The etch step (*O)2SiF2 + H2O(g) + H2O(g) → (*O)SiF2(OH) + *OH + H2O(g) (H2O breaking the Si-O back bond, with a second H2O as the proton's relay; once the site has reacted with 1 HF) on α-cristobalite SiO2(101) with 4.9 single silanols per nm² (1.63 nm² cell) was studied in r²SCAN+rVV10, where its length of the new Si-O bond in the product equals 1.60 Å and its length of the new O-H bond in the product equals 0.96 Å.
Within r²SCAN+rVV10, the etch step (*Si)(*SiH)2Si(OH) + H2O(g) → (*SiH)2Si(OH)2 + *SiH (H2O breaking the Si-Si back bond) on Si(110), with one H on each top Si atom (1.25 nm² cell) is found to have a length of the new Si-O bond in the product of 1.65 Å and a length of the new Si-H bond in the product of 1.49 Å.
The etch step (*Si)2Si(OH)2 + H2O(g) → (*Si)Si(OH)3 + *SiH (H2O breaking the Si-Si back bond; once the site has reacted with 1 H2O) on (2×1)-reconstructed Si0.5Ge0.5(100) surface with each dimer atom terminated by one hydrogen atom (central Si, starting bonds to O/O/Si/Si = 1.64/1.65/2.36/2.36 Å, dissociation of the 2.36 Å bond, 1.22 nm² per cell) was studied in r²SCAN+rVV10 (remark: one random arrangement of the alloy), where its length of the new Si-O bond in the product equals 1.64 Å and its length of the new Si-H bond in the product equals 1.49 Å.
The reaction O-SiMe2(NMe2)* + H2O → O-SiMe2(OH)* + HNMe2 (co-reactant's ligand exchange; following O-H* + SiMe2(NMe2)2 → O-SiMe2(NMe2)* + HNMe2; the grafted Si is bonded to one O of the surface) on hydroxylated α-Al2O3(0001) with 15.3 bridging OH/nm² (slab model with a 1.37 nm² lateral cell) was studied in r²SCAN+rVV10, where its length of the new Si-O bond in the product equals 1.66 Å and its length of the new H-O bond in the product equals 0.97 Å.
The reaction NH2* + Hhfac → hfac* + NH3 (Hhfac = hexafluoroacetylacetone (enol)) on a-Si3N4 with an areal density of 4.3 per nm² for NH2 and 4.3 per nm² for NH (1.16 nm² of surface per supercell) was studied in r²SCAN+rVV10 (remark: its edge-sharing tetrahedra may be unusually reactive; one patch of a glass that a learned potential made; the slab has a lower form), where its length of the new Si-O bond in the product equals 1.69 Å.